DFT results

r2SCAN predicts that hexagonal AuBaIn in P-6m2 has a lowest optical phonon at the zone centre (negative if imaginary) of 64.97 cm⁻¹.

HLE17 gives monoclinic MgMn3SSeTe2 in Pm (on the lattice of MgCd3SeSTe2) a largest spin moment on one atom of 4.565 μB.